Computed values

With r2SCAN, we obtain for stishovite (SiO2) (space group P42/mnm) a magnetic moment per atom of 0.00 Bohr magnetons per atom. With r2SCAN with independent particles and HSE06's gap, we obtain for BeB$_{2}$O$_{4}$ (space group Pc) (gap: HSE06, wavelength: 589, thickness: 500) a polarization-dependent absorption edge shift of 0.20 eV, an α(589 nm) of 0.00 per μm, a theoretical maximum solar cell efficiency for a film 500 nm thick of 0.0 %, an IPA optical dielectric constant of 2.81 and an Abbe number V$_{d}$ of 122.8. With r2SCAN, we obtain for Tb$_{3}$Cr$_{3}$Ge$_{2}$Te$_{2}$ (space group P4mm) a theoretical density of 7.45 g/cc and a DOS at E$_{F}$ of 0.419 per eV per atom. With r2SCAN+U+rVV10, we obtain for AgFeO(SeO$_{3}$) (space group P2$_{1}$) a site magnetic moment (max.) of 3.77 μB, a magnetization of 0.00 T and an energy of the lowest non-ferromagnetic order relative to the ferromagnetic state of -145 meV per magnetic atom.